DFT results

Mn₃AgZn₄ [Cmmm, orthorhombic] by DFT-PBEsol → density of electronic states g(E) within roughly 0.2 eV on either side of the Fermi level 0.650 states/eV per atom, spin polarization near the Fermi level -54.93 %, maximum local spin moment 2.986 μ_B
Li2TaSbO6 [C2/m] by DFT (LDA) (remark: doubtful) → directional harmonic mean hole mass ⟨1/mh*⟩⁻¹ 2.646 m_e
Cd₃SeTe₂ [P6₃mc, hexagonal] by bond-order (force field) → atomic volume 31.8 Å³/atom
Sn₃P₄ [P6₃/m, hexagonal] by DFT-PBEsol → density 3.955 g/cm³, avg. NN distance rNN 2.516 Å, a 10.70 Å, length of lattice vector c 4.067 Å, average P-site bond length (3 nearest neighbors) 2.534 Å
Cu₂GaAlO₄ [P3̄m1, trigonal] by SevenNet-l3i5 (machine-learned potential) (remark: without LO-TO splitting) → highest Γ-point phonon frequency 760 cm-1
Nb₄TiN₅ [I4/mmm, tetragonal] by SevenNet-l3i5 (machine-learned potential) → atomic volume 10.9 Å³/atom
GdCo12Si6 [R-3m] by PBE+U → net spin moment 0.05 Bohr magnetons per atom
Si3GeSn2 [Imm2], +2% biaxial strain in the (001) plane, other dimensions held by MACE-MPA-0 (machine-learned potential) → E_strain 7.507 meV per atom, mean biaxial stress (tension positive) 2.248 GPa
Mg4ZrN4 [P-43m], +1.5% biaxial strain in the (001) plane, other dimensions held by DFT-PBE → avg. NN distance rNN 2.141 Å, shortest N nearest-neighbour distance 2.125 Å, largest N–ligand distance in the first coordination shell 2.197 Å
sudburyite (PdSb) [P63/mmc], started as P63/mmc by WC → density of electronic states g(E) within roughly 0.2 eV on either side of the Fermi level 0.475 states/eV per atom
Mg3BiH3 [Pm-3m] by DFT-PBEsol → directional harmonic mean hole mass ⟨1/mh*⟩⁻¹ 0.541 m_e, Voigt–Reuss–Hill shear modulus 23.47 GPa, polycrystalline Young's modulus (Hill) 58.18 GPa, C11 83.21 GPa, C12 14.21 GPa
magnesium germanium nitride (MgGeN₂) [P3m1, trigonal] by DFT-PBE → C44 55.63 GPa, ν_VRH 0.267, polycrystalline longitudinal sound velocity 7.250 km/s, isotropic aggregate VS 4.088 km/s, elastic-constant Debye temperature TD 586.2 K
BST50 (BaSrTi₂O₆) [Fm3̄m, cubic] by MACE-MPA-0 (machine-learned potential) → polycrystalline longitudinal sound velocity 7.630 km/s, isotropic aggregate VS 4.439 km/s, elastic-constant Debye temperature TD 628.5 K
CdZnSnGeO₆ [R3, rhombohedral] by SevenNet-l3i5 (machine-learned potential) → enthalpy of formation -1.46 eV atom⁻¹
Cd2SSe [R3m], +1% biaxial strain in the (0001) plane by PBE+D3 → average electron effective mass 0.08 m_e
cesium fluoride (CsF), freestanding sheet, constrained to the TlF lattice by DFT-PBEsol → conduction band minimum below the vacuum level 0.65 eV